DFT results

AlInO$_3$, isolated sheet; GLLB-SC; calculated lowest direct bandgap 2.869 eV